Simulation summary

At the PBEsol level, K2TiWN4 (I-4) shows an elastic stiffness c13 of 42.75 GPa, an elastic stiffness c33 of 76.37 GPa, an elastic stiffness c44 of 25.35 GPa, a Poisson's ratio (Hill) of 0.296, a polycrystalline longitudinal sound velocity of 4.647 km s⁻¹ and a transverse wave speed cT in a polycrystalline solid of 2.503 km s⁻¹.
At the PBEsol level, SrCa2N2 (P-3m1) shows an elastic stiffness c13 of 52.61 GPa, an elastic stiffness c33 of 75.02 GPa, an elastic stiffness c44 of 49.59 GPa, a Poisson's ratio (Hill) of 0.308, a polycrystalline longitudinal sound velocity of 5.539 km s⁻¹ and a transverse wave speed cT in a polycrystalline solid of 2.919 km s⁻¹.
According to r²SCAN+D3(BJ), ReWS3Se (P3m1) has an elastic stiffness c13 of 15.10 GPa, an elastic stiffness c33 of 58.27 GPa, an elastic stiffness c44 of 17.80 GPa, a largest local magnetic moment (spin contribution) of 0.724 μ_B and a Poisson's ratio (Hill) of 0.293.
According to AM05, NbTe (niobium monotelluride) (P6_3/mmc) has an elastic stiffness c13 of 124.3 GPa, an elastic stiffness c33 of 236.4 GPa, an elastic stiffness c44 of 133.5 GPa, a Poisson's ratio (Hill) of 0.285, a polycrystalline longitudinal sound velocity of 5.014 km s⁻¹ and a transverse wave speed cT in a polycrystalline solid of 2.749 km s⁻¹.
At the PBEsol level, FeIn5 (I4/mcm) shows an elastic stiffness c13 of 44.03 GPa, an elastic stiffness c33 of 109.1 GPa, an elastic stiffness c44 of 20.31 GPa, a largest local magnetic moment (spin contribution) of 1.845 μ_B, a Poisson's ratio (Hill) of 0.327 and a polycrystalline longitudinal sound velocity of 3.372 km s⁻¹.
At the r2SCAN level, V2CrRh9 (P4/mmm) (cell parameters taken from V2CrCo9) shows an elastic stiffness c13 of 648.0 GPa, an elastic stiffness c33 of 1107 GPa, an elastic stiffness c44 of 473.1 GPa, a largest local magnetic moment (spin contribution) of 1.541 μ_B, a Poisson's ratio (Hill) of 0.307 and a polycrystalline longitudinal sound velocity of 9.409 km s⁻¹.
According to PBEsol, CaLaPTe (R3m) has an elastic stiffness c13 of 37.62 GPa, an elastic stiffness c33 of 83.01 GPa, an elastic stiffness c44 of 40.06 GPa, a Poisson's ratio (Hill) of 0.251, a polycrystalline longitudinal sound velocity of 4.500 km s⁻¹ and a transverse wave speed cT in a polycrystalline solid of 2.594 km s⁻¹.
According to PBEsol, MgCd2ZnS4 (P-42m) has an elastic stiffness c13 of 56.70 GPa, an elastic stiffness c33 of 78.99 GPa, an elastic stiffness c44 of 30.53 GPa, a Poisson's ratio (Hill) of 0.354, a polycrystalline longitudinal sound velocity of 4.782 km s⁻¹ and a transverse wave speed cT in a polycrystalline solid of 2.270 km s⁻¹.
According to PBEsol, TiMoCo8Al2 (P3m1) has an elastic stiffness c13 of 140.2 GPa, an elastic stiffness c33 of 381.6 GPa, an elastic stiffness c44 of 60.19 GPa, a largest local magnetic moment (spin contribution) of 0.726 μ_B, a Poisson's ratio (Hill) of 0.328 and a polycrystalline longitudinal sound velocity of 6.564 km s⁻¹.
According to SG4, CdPbTe2 (P4/mmm) has an elastic stiffness c13 of 15.32 GPa, an elastic stiffness c33 of 119.5 GPa, an elastic stiffness c44 of 12.56 GPa, a Poisson's ratio (Hill) of 0.303, a polycrystalline longitudinal sound velocity of 3.167 km s⁻¹ and a transverse wave speed cT in a polycrystalline solid of 1.683 km s⁻¹.
At the optPBE-vdW level, Mg2Ga2S2Se3 (P-3m1) shows an elastic stiffness c13 of 11.20 GPa, an elastic stiffness c33 of 43.47 GPa, an elastic stiffness c44 of 7.93 GPa and a Poisson's ratio (Hill) of 0.283.
According to PBEsol, AgTlO2 (R-3m) has an elastic stiffness c13 of 85.78 GPa, an elastic stiffness c33 of 260.6 GPa, an elastic stiffness c44 of 7.05 GPa and a Poisson's ratio (Hill) of 0.411.
According to r2SCAN, SrPbSSe (R3m) has an elastic stiffness c13 of 37.83 GPa, an elastic stiffness c33 of 79.99 GPa, an elastic stiffness c44 of 41.11 GPa, a Poisson's ratio (Hill) of 0.257, a polycrystalline longitudinal sound velocity of 3.940 km s⁻¹ and a transverse wave speed cT in a polycrystalline solid of 2.253 km s⁻¹.
According to LDA, CoAg2Cu2 (I4/mmm) has an elastic stiffness c13 of 160.3 GPa, an elastic stiffness c33 of 180.8 GPa, an elastic stiffness c44 of 80.31 GPa, a largest local magnetic moment (spin contribution) of 1.367 μ_B, a magneto-crystalline anisotropy energy per atom (positive values indicate an easy axis) of 0.050 meV per atom and an E_MCA/V (easy axis positive) of 0.623 MJ/m³.
At the PBEsol level, MgScS2 (R-3m) shows an elastic stiffness c13 of 58.83 GPa, an elastic stiffness c33 of 154.3 GPa, an elastic stiffness c44 of 67.59 GPa, a Poisson's ratio (Hill) of 0.239, a polycrystalline longitudinal sound velocity of 7.217 km s⁻¹ and a transverse wave speed cT in a polycrystalline solid of 4.225 km s⁻¹.
According to HSE06, WRhNi2 (P4/mmm) has an elastic stiffness c13 of 253.3 GPa, an elastic stiffness c33 of 298.3 GPa, an elastic stiffness c44 of 130.1 GPa, a Poisson's ratio (Hill) of 0.373, a polycrystalline longitudinal sound velocity of 5.335 km s⁻¹ and a transverse wave speed cT in a polycrystalline solid of 2.401 km s⁻¹.
At the PBEsol level, Ag2AuIn (P4/mmm) (cell parameters taken from Ni2AuIn) shows an elastic stiffness c13 of 368.5 GPa, an elastic stiffness c33 of 386.5 GPa, an elastic stiffness c44 of 156.5 GPa, a Poisson's ratio (Hill) of 0.430, a polycrystalline longitudinal sound velocity of 5.210 km s⁻¹ and a transverse wave speed cT in a polycrystalline solid of 1.821 km s⁻¹.
According to r2SCAN, YMnC (P42/mmc) (remark: not the ground state) has an elastic stiffness c13 of 51.67 GPa, an elastic stiffness c33 of 178.0 GPa, an elastic stiffness c44 of 60.00 GPa, a largest local magnetic moment (spin contribution) of 2.920 μ_B, a Poisson's ratio (Hill) of 0.235 and a polycrystalline longitudinal sound velocity of 6.276 km s⁻¹.
At the PBEsol level, InGa2Al2P5 (I-4m2) shows an elastic stiffness c13 of 61.24 GPa, an elastic stiffness c33 of 122.7 GPa, an elastic stiffness c44 of 57.60 GPa, a Poisson's ratio (Hill) of 0.268, a HV (empirical estimate) of 6.775 GPa and a polycrystalline longitudinal sound velocity of 6.249 km s⁻¹.
According to WC, CuAlS2 (copper aluminum sulfide) (P4_2/m) (remark: doubtful: it relaxed to a cell whose proportions differ from the given one's by over 8%) has an elastic stiffness c13 of 5.48 GPa, an elastic stiffness c33 of 72.21 GPa, an elastic stiffness c44 of 3.01 GPa, a Poisson's ratio (Hill) of 0.321, a polycrystalline longitudinal sound velocity of 3.254 km s⁻¹ and a transverse wave speed cT in a polycrystalline solid of 1.671 km s⁻¹.
At the r²SCAN+rVV10 level, PbBi2S4 (R-3m) shows an elastic stiffness c13 of 22.95 GPa, an elastic stiffness c33 of 42.39 GPa, an elastic stiffness c44 of 21.84 GPa and a Poisson's ratio (Hill) of 0.251.
At the PBEsol level, Pd5Ni2Sb (I4/mmm) shows an elastic stiffness c13 of 173.5 GPa, an elastic stiffness c33 of 220.2 GPa, an elastic stiffness c44 of 90.49 GPa, a largest local magnetic moment (spin contribution) of 0.580 μ_B, a Poisson's ratio (Hill) of 0.365 and a polycrystalline longitudinal sound velocity of 4.866 km s⁻¹.
According to HSE06, hcp La (P63/mmc) has an elastic stiffness c13 of 16.73 GPa, an elastic stiffness c33 of 48.46 GPa, an elastic stiffness c44 of 8.15 GPa, a Poisson's ratio (Hill) of 0.307, a polycrystalline longitudinal sound velocity of 2.624 km s⁻¹ and a transverse wave speed cT in a polycrystalline solid of 1.385 km s⁻¹. Experimentally, La (A3 (hexagonal), P63/mmc) has a Poisson's ratio of 0.288. Experimentally, La (hexagonal, P63/mmc) has a longitudinal speed of sound of 2770 m/s (293 K). Experimentally, La (α, P63/mmc) has a transverse speed of sound of 1540 m/s, or 1.54 km/s.
At the PBEsol level, Ca3SeTe2 (P-3m1) (cell parameters taken from Ca3STe2) shows an elastic stiffness c13 of 37.07 GPa, an elastic stiffness c33 of 80.09 GPa, an elastic stiffness c44 of 41.32 GPa, a Poisson's ratio (Hill) of 0.252, a polycrystalline longitudinal sound velocity of 4.526 km s⁻¹ and a transverse wave speed cT in a polycrystalline solid of 2.608 km s⁻¹.
At the PBEsol level, ZnPbTe2 (P4/mmm) shows an elastic stiffness c13 of 17.89 GPa, an elastic stiffness c33 of 111.2 GPa, an elastic stiffness c44 of 14.11 GPa, a Poisson's ratio (Hill) of 0.304, a polycrystalline longitudinal sound velocity of 3.198 km s⁻¹ and a transverse wave speed cT in a polycrystalline solid of 1.696 km s⁻¹.
According to r2SCAN, Fe6Co (R-3m) has an elastic stiffness c13 of 104.3 GPa, an elastic stiffness c33 of 360.3 GPa, an elastic stiffness c44 of 69.58 GPa, a largest local magnetic moment (spin contribution) of 2.876 μ_B, an orbital magnetic moment of the most magnetic element of 0.043 μ_B and a Poisson's ratio (Hill) of 0.325.
At the PBEsol level, Rb2CaCl2Br2 (I4/mmm) shows an elastic stiffness c13 of 8.06 GPa, an elastic stiffness c33 of 33.99 GPa, an elastic stiffness c44 of 4.88 GPa, a Poisson's ratio (Hill) of 0.298, a polycrystalline longitudinal sound velocity of 3.166 km s⁻¹ and a transverse wave speed cT in a polycrystalline solid of 1.698 km s⁻¹.
According to r2SCAN, CaTaNO2 (P4/mmm) has an elastic stiffness c13 of 100.3 GPa, an elastic stiffness c33 of 463.7 GPa, an elastic stiffness c44 of 106.5 GPa, a Poisson's ratio (Hill) of 0.254, a polycrystalline longitudinal sound velocity of 7.496 km s⁻¹ and a transverse wave speed cT in a polycrystalline solid of 4.305 km s⁻¹.
At the r2SCAN level, Mg2CuAlSe4 (I-42m) shows an elastic stiffness c13 of 50.15 GPa, an elastic stiffness c33 of 80.91 GPa, an elastic stiffness c44 of 29.79 GPa, a Poisson's ratio (Hill) of 0.332, a polycrystalline longitudinal sound velocity of 4.739 km s⁻¹ and a transverse wave speed cT in a polycrystalline solid of 2.378 km s⁻¹.
According to PBEsol, Sr2PI (R-3m) (cell parameters taken from Sr2AsI) has an elastic stiffness c13 of 14.84 GPa, an elastic stiffness c33 of 40.93 GPa, an elastic stiffness c44 of 16.23 GPa, a Poisson's ratio (Hill) of 0.227, a polycrystalline longitudinal sound velocity of 3.551 km s⁻¹ and a transverse wave speed cT in a polycrystalline solid of 2.110 km s⁻¹.
At the PBEsol level, CoAl2 (I4/mmm) shows an elastic stiffness c13 of 118.0 GPa, an elastic stiffness c33 of 215.6 GPa, an elastic stiffness c44 of 149.9 GPa and a Poisson's ratio (Hill) of 0.303.
At the HSE06 level, Gd2Ag2In (P4/mbm) shows an elastic stiffness c13 of 55.93 GPa, an elastic stiffness c33 of 79.53 GPa, an elastic stiffness c44 of 40.87 GPa, a largest local magnetic moment (spin contribution) of 7.249 μ_B, a Poisson's ratio (Hill) of 0.307 and a polycrystalline longitudinal sound velocity of 3.477 km s⁻¹.